Compound & Symmetry & Method & Result \\
\hline
Al₂Te₅ & Cmc2₁, #36 & DD-RSH-CAM & calculated band gap 1.5 eV \\
Nb₂Ru₂CN₃ & P2/m, #10 & DFT (r2SCAN) & density 8.875 g/cm³; mean distance to the nearest neighbour 2.108 Å; lattice constant a 5.084 Å; lattice constant b 2.969 Å; lattice constant c 5.491 Å; β of the conventional cell 93.68 ° \\
Ba2BiTaO6 & C2/m & DFT (r2SCAN) & mean distance from Ba to its 5 nearest neighbours 2.793 Å \\
Ti₃Ta₂NbMn₃Ru₃ & Cmm2, #35 & SOGGA & density of states within about 0.4 eV of the Fermi level 0.342 states/eV per atom; energy of mixing from TiNbMnRu and TiTaMnRu in the P4mm structure 0.2 meV/atom \\
Cd₄PbS₃Te₂ & R3m, #160 & DFT (r2SCAN) & formation energy -0.6 eV per atom \\
KSe4S4 & I-4 & DFT (r2SCAN) & density 2.767 g/cm³; mean distance to the nearest neighbour 2.200 Å; lattice constant a 7.299 Å; lattice constant c 10.89 Å; mean distance from S to its nearest neighbour 2.071 Å; mean distance from Se to its nearest neighbour 2.071 Å \\
LaCaPtAl & R3m, #160 & DFT (PBEsol) & bulk modulus 26 GPa \\
Ba₂Pt₃ & P3̄m1, #164 & DFT (r2SCAN) & formation energy -0.6 eV per atom \\